DFT results

NbMo2CoB3 (space group #63) by DFT-r2SCAN => maximum atomic magnetic moment μ_max 0.58 μB, magnetisation μ_0M 0.11 T, unsigned degree of spin polarisation at E_F 3 %, energy by which FM order is favored over the best competing order 4 meV per magnetic atom
TiMnCo4Si2 (space group P4/mmm) by DFT-PBE => maximum atomic magnetic moment μ_max 3.01 μB, magnetisation μ_0M 0.88 T, unsigned degree of spin polarisation at E_F 100 %, energy by which FM order is favored over the best competing order 18 meV per magnetic atom
Sr2MgRuO6 (space group #87) by DFT-PBE => maximum atomic magnetic moment μ_max 0.98 μB, magnetisation μ_0M 0.19 T, unsigned degree of spin polarisation at E_F 96 %, energy by which FM order is favored over the best competing order 8 meV per magnetic atom
NiMnTe (space group #129) by DFT-r2SCAN => maximum atomic magnetic moment μ_max 4.08 μB, magnetisation μ_0M 0.00 T, energy by which FM order is favored over the best competing order -44 meV per magnetic atom